Computed values

Calculations on a surface Ru atom (bonded to H and 9 Ru, and to S of the adsorbate; 0.1 Å above the adsorbate-free surface's top heavy atom) beside reacted BuSH (split into C4H9S (on Ru) and H (on Ru)) on clean (0001) surface of ruthenium (0.99 nm⁻² coverage) with r2SCAN+rVV10 (remark: other products may be lower) yield a d(Ru–H) of 1.83 angstrom, a shortest Ru–Ru bond of 2.61 angstrom, a maximum Ru–Ru bond length of 2.79 angstrom and a surface–adsorbate Ru–S bond length of 2.29 angstrom.